Task: estimate the harmonic transition-state theory on RPBE//rev-vdW-DF2 result for *SiCl2 → *SiCl + *Cl on Mo(110) predosed with silicon to 14.3 atoms nm⁻² (A = 1.12 nm²).
Answer: common logarithm of the rate constant of the back reaction in s⁻¹ per site, at 300 °C and unit coverages 6.1 and log10 of the reactive sticking coefficient at 300 °C -0.5

Task: estimate the harmonic transition-state theory on rev-vdW-DF2 result for the reaction SiH3N(C(CH3)(NCH3))(CH3)* → SiH2N(C(CH3)(NCH3))(CH3)* + H* on Ru(10-15) (remark: this method missed its lab check on barriers; it probably has a faster way to split).
Answer: common logarithm of the rate constant of the back reaction in s⁻¹ per site, at 300 °C and unit coverages 9.7 and log10 of the reactive sticking coefficient at 300 °C 0.0